First-principles data

We ran r2SCAN+rVV10 on a full inhibitor layer of aniline (bound by aniline → C6H6N* + ½ H2) on clean Mo(110) (1.54 nm² surface unit cell, packing density 2.6 molecules/nm²) (remark: this method missed its lab check on layers' densities and losses) and found that its mean ΔE_rxn per molecule is -3.01 eV and its reaction energy of re-inserting the least stable molecule into the layer is -2.82 eV.